With optB86b-vdW on r2SCAN geometries, we obtain for dissolved Ta in RuTi in Pm-3m (rich limits set by the pure elements or spontaneous vacancies, ignoring other compounds) (remark: the same calculation in r2SCAN missed its lab check; this route is in doubt) a Q (V_Ru mechanism, equilibrium, Ru-rich, from the most stable site) of 9.32 eV and a Ti-rich equilibrium activation enthalpy of diffusion via V_Ru, with its most stable site as the zero of energy of 5.23 eV. Calculations on dissolved Nb in RuAl in Pm-3m (rich limits set by the pure elements or spontaneous vacancies, ignoring other compounds) with RPBE on r2SCAN geometries (remark: the same calculation in r2SCAN missed its lab check; this route is in doubt) yield a Q (V_Ru mechanism, equilibrium, Ru-rich, from the most stable site) of 5.70 eV, a Ru-rich equilibrium activation enthalpy of diffusion via V_Al, with its most stable site as the zero of energy of 5.71 eV, an Al-rich equilibrium activation enthalpy of diffusion via V_Ru, with its most stable site as the zero of energy of 2.39 eV and a Q (V_Al mechanism, equilibrium, Al-rich, from the most stable site) of 7.47 eV. Calculations on Ca in solid solution in cubic RuSi in #221 (rich limits from the elemental reference phases or the onset of spontaneous vacancy formation, neglecting secondary compound phases) with r2SCAN (remark: this method missed its lab check; may not be converged with the cell's size; this route is in doubt) yield a Q (V_Ru mechanism, equilibrium, Ru-rich, from the most stable site) of 6.47 eV, a Ru-rich equilibrium activation enthalpy of diffusion via V_Si, with its most stable site as the zero of energy of 2.70 eV, a Si-rich equilibrium activation enthalpy of diffusion via V_Ru, with its most stable site as the zero of energy of 5.65 eV and a Q (V_Si mechanism, equilibrium, Si-rich, from the most stable site) of 2.97 eV.